transition-state theory on r²SCAN+rVV10 gives the reaction C3H9OSi* + H* → C3H10OSi at a full inhibitor layer of (diethylamino)trimethylsilane (bound by SiMe3(NEt2) + H* → SiC3H9* + C4H11N; 2.7 per nm²) on amorphous Al2O3 surface with an OH density of 7.2 nm⁻² (in-plane cell area 1.11 nm²) (remark: this method missed its lab check on layers' densities and losses; one patch of a glass that a learned potential made; the slab has a lower form) a log10(net TOF / s⁻¹) at 150 °C, without competing reactions of 3.2, a log10(net TOF / s⁻¹) at 250 °C, without competing reactions of 6.2, a log10(net TOF / s⁻¹) at 350 °C, without competing reactions of 8.2 and a log10(net TOF / s⁻¹) at 450 °C, without competing reactions of 9.6.
transition-state theory on r²SCAN+rVV10 gives the reaction Mo(CO)6 → Mo(CO)5* + CO at a full inhibitor layer of methanesulfonic acid (bound by MeSO3H + OH* → CH3SO3* + H2O; 3.4 per nm²), less one molecule per cell, on amorphous SiO2 surface with an OH density of 4.1 nm⁻² (in-plane cell area 1.45 nm², pressure of the gas 10 Pa) (remark: not checked against measurements; one patch of a glass that a learned potential made; the slab has a lower form; with estimated vibrations) a log10(net TOF / s⁻¹) at 150 °C, without competing reactions of -7.9, a log10(net TOF / s⁻¹) at 250 °C, without competing reactions of -6.3 and a log10(net TOF / s⁻¹) at 350 °C, without competing reactions of -5.2.
transition-state theory on rev-vdW-DF2//r²SCAN+rVV10 predicts that the reaction [C4H10O3Si]H* + HfCl4 → [C4H10O3Si]HfCl3* + HCl at a full inhibitor layer of butyltrihydroxysilane (bound by Si(nBu)(OH)3 + NH2* → SiC4H11O3* + NH3; 3.4 per nm²) on amorphous Si3N4 with 4.3×10¹⁴ cm⁻² NH2 and 4.3×10¹⁴ cm⁻² NH (in-plane cell area 1.16 nm², pressure of the gas 10 Pa) (remark: not checked against measurements; from a constrained structure, not a true saddle; its edge-sharing tetrahedra may be unusually reactive; one patch of a glass that a learned potential made; the slab has a lower form; the top may be a constrained point on the way into the layer; with estimated vibrations) has a log10(net TOF / s⁻¹) at 150 °C, without competing reactions of 1.9, a log10(net TOF / s⁻¹) at 250 °C, without competing reactions of 1.2 and a log10(net TOF / s⁻¹) at 350 °C, without competing reactions of 0.7.
transition-state theory on rev-vdW-DF2//r²SCAN+rVV10 predicts that the reaction Mo(PhEt)2 → C16H19Mo* + H* (by C-H scission; Mo(PhEt)2 = bis(ethylbenzene)molybdenum) at a full inhibitor layer of bis(dimethylamino)dimethylsilane (bound by SiMe2(NMe2)2 → SiC4H12N* + C2H6N*; 1.3 per nm²) on bare tungsten(110) (in-plane cell area 1.48 nm², pressure of the gas 10 Pa) (remark: not checked against measurements; a structure isn't fully relaxed; assumes that the H is carried off; the inhibitors move aside, over an unknown barrier; with estimated vibrations) has a log10(net TOF / s⁻¹) at 150 °C, without competing reactions of -7.6, a log10(net TOF / s⁻¹) at 250 °C, without competing reactions of -6.7 and a log10(net TOF / s⁻¹) at 350 °C, without competing reactions of -6.1.